{"compound": "the reaction MoOCl4(g) + 4 SiH2I2(g) → MoSi2(s) + SiCl4(g) + SiI2(g) + H2O(g) + 6 HI(g)", "method": "ωB97M(2) with measured sublimation enthalpies and rev-vdW-DF2's formation energy of the solid", "remark": "the same calculation in ωB97M-V missed its lab check", "ΔH(298 K) of reaction [eV]": 0.04}
{"compound": "reaction Co(iPr-dad)2(g) + Si2Cl6(g) + H2(g) → CoSi2(s) + 6 C2H4(g) + 4 HCN(g) + 6 HCl(g)", "system": "iPr-dad: 1,4-diisopropyl-1,4-diazabutadiene", "method": "ωB97M(2) with measured sublimation enthalpies and rev-vdW-DF2's formation energy of the solid", "remark": "the same calculation in ωB97M-V missed its lab check", "ΔH(298 K) of reaction [eV]": 12.00}
{"compound": "reaction 2 Co(CO)3(NO)(g) + SiHCl3(g) + 3 H2(g) → Co2Si(s) + 6 CO(g) + N2(g) + 3 HCl(g) + 2 H2O(g)", "method": "ωB97M-V with measured sublimation enthalpies and rev-vdW-DF2's formation energy of the solid", "remark": "this method missed its lab check", "ΔH(298 K) of reaction [eV]": -4.94}
{"compound": "reaction 3 Ni(Me-amd)2(g) + SiHCl3(g) → Ni3Si(s) + 6 CH3NCCH2(g) + 6 HCN(g) + 8 H2(g) + 3 HCl(g)", "system": "Me-amd: N,N'-dimethylacetamidinate", "method": "ωB97M(2) with measured sublimation enthalpies and rev-vdW-DF2's formation energy of the solid", "remark": "the same calculation in ωB97M-V missed its lab check", "ΔH(298 K) of reaction [eV]": 18.12}